Calculated properties

Task: estimate the DFT-r2SCAN result for the complex formed by an O self-interstitial and a Mo dopant on an In site in bixbyite indium sesquioxide (space group Ia-3, cubic) (charge +1, C1 symmetry, local vibrational mode: the highest of 6, mainly a stretch of Mo-O).
Answer: vibration angle of the defect's O atom from a ⟨110⟩ direction 17 °